r²SCAN gives AlHfVO6 (P212121) a total magnetic moment per atom of 0.00 μ_B/atom. r2SCAN+DMFT at 600 K, paramagnetic gives cubic AcNiO3 (Pm-3m, cubic) (double counting: following, kelvin: 600) a DMFT bandgap Eg in the PM phase of 0.0 eV, a largest persistent on-site moment along one axis in the paramagnetic DMFT solution of 0.49 μB and a maximum instantaneous local moment along a single axis (DMFT) of 1.33 μB. r²SCAN gives tetragonal Nb7B2 (P4/mbm, tetragonal) a total magnetic moment per atom of 0.00 μ_B/atom. r2SCAN+U gives Mg11Mn7Fe2GaRhSnGe7O40 (R3m) a calculated smallest direct gap of 1.55 eV. r²SCAN gives hexagonal MnFeHfN3 (P6_3mc, hexagonal) a density ρ of 7.75 g/cm3, an energy above the convex hull of competing phases of 33 meV atom⁻¹ and an E_coh of 5.70 eV/atom. r²SCAN predicts that monoclinic BaPrZnSbO6 (Pc, monoclinic) (remark: 4f moments left out) has a total magnetic moment per atom of 0.00 μ_B/atom. r2SCAN+rVV10 predicts that Zr2PON (P3m1) has a formation energy from the elements of -2.25 eV/atom. r2SCAN+rVV10 predicts that cubic Rb2HfTaTe6 (Fm-3m, cubic) has a bulk modulus B of 51 GPa.